First-principles data

Within r2SCAN, Sc4InGeN2 (space group P-6m2) is found to have a width of hyperbolic range of 0.24 eV and a mean interband ε2 from 800 to 2500 nm of 26.

Sc3CS2 (space group Immm, no. 71) was studied in r2SCAN, where its width of hyperbolic range equals 0.18 eV and its mean interband ε2 from 800 to 2500 nm equals 1.1.

Within r2SCAN, Mn2Ni4Zn3 (space group P-3m1) is found to have a width of hyperbolic range of 0.00 eV and a mean interband ε2 from 800 to 2500 nm of 20.

Ba2PdAuIn4 (space group Amm2, no. 38) was studied in r2SCAN, where its width of hyperbolic range equals 0.00 eV and its mean interband ε2 from 800 to 2500 nm equals 30.

Within r2SCAN, CaNiCu11 (space group C2/m, no. 12) is found to have a width of hyperbolic range of 0.00 eV and a mean interband ε2 from 800 to 2500 nm of 42.

Within r2SCAN, Co3Ni (space group R-3m) is found to have a width of hyperbolic range of 0.00 eV and a mean interband ε2 from 800 to 2500 nm of 38.

La2YZrP4 (space group P2/m, no. 10) was studied in r2SCAN, where its width of hyperbolic range equals 0.00 eV and its mean interband ε2 from 800 to 2500 nm equals 2.6.

Within r2SCAN, CaCu6Ga12 (space group R-3m, no. 166) is found to have a width of hyperbolic range of 0.00 eV and a mean interband ε2 from 800 to 2500 nm of 91.

Sc5Zr4Ag (space group P4/mmm, no. 123) was studied in r2SCAN, where its width of hyperbolic range equals 0.00 eV and its mean interband ε2 from 800 to 2500 nm equals 44.

SrAgAl2 (space group R3m, no. 160) was studied in r2SCAN, where its width of hyperbolic range equals 0.00 eV and its mean interband ε2 from 800 to 2500 nm equals 21.

Within r2SCAN, ZrPdZn11 (space group C2/m, no. 12) is found to have a width of hyperbolic range of 0.00 eV and a mean interband ε2 from 800 to 2500 nm of 46.

Within r2SCAN, Mg4PdCu3 (space group P4/mmm, no. 123) is found to have a width of hyperbolic range of 0.00 eV and a mean interband ε2 from 800 to 2500 nm of 21.

LaNi2Rh3 (space group P6/mmm, no. 191) was studied in r2SCAN, where its width of hyperbolic range equals 0.00 eV and its mean interband ε2 from 800 to 2500 nm equals 54.

Within r2SCAN, Pd4PtIn5 (space group P4/mmm, no. 123) is found to have a width of hyperbolic range of 0.00 eV and a mean interband ε2 from 800 to 2500 nm of 4.5.

Mg3Cu2Zn (space group P4/mmm, no. 123) was studied in r2SCAN, where its width of hyperbolic range equals 0.00 eV and its mean interband ε2 from 800 to 2500 nm equals 33.

Within r2SCAN, Ba3Pd2Ag2Zn4 (space group P-3m1, no. 164) is found to have a width of hyperbolic range of 0.00 eV and a mean interband ε2 from 800 to 2500 nm of 26.

LaPdGa2 (space group Cmmm) was studied in r2SCAN, where its width of hyperbolic range equals 0.00 eV and its mean interband ε2 from 800 to 2500 nm equals 30.

Within r2SCAN, V3W2Mo (space group Cmmm) is found to have a width of hyperbolic range of 0.00 eV and a mean interband ε2 from 800 to 2500 nm of 33.

MgHg2 (space group I4/mmm, no. 139) was studied in r2SCAN, where its width of hyperbolic range equals 0.00 eV and its mean interband ε2 from 800 to 2500 nm equals 47.

Within r2SCAN, ZnInGa2 (space group P4/mmm, no. 123) is found to have a width of hyperbolic range of 0.00 eV and a mean interband ε2 from 800 to 2500 nm of 90.

Within r2SCAN, ScMn4Al8 (space group I4/mmm, no. 139) is found to have a width of hyperbolic range of 0.00 eV and a mean interband ε2 from 800 to 2500 nm of 42.

Within r2SCAN, CaPd2Sn2 (space group C2/m, no. 12) is found to have a width of hyperbolic range of 0.00 eV and a mean interband ε2 from 800 to 2500 nm of 25.

Cu2SbAs (space group Amm2, no. 38) was studied in r2SCAN, where its width of hyperbolic range equals 0.43 eV and its mean interband ε2 from 800 to 2500 nm equals 30.

Zr4InSbN2 (space group P-6m2, no. 187) was studied in r2SCAN, where its width of hyperbolic range equals 0.00 eV and its mean interband ε2 from 800 to 2500 nm equals 33.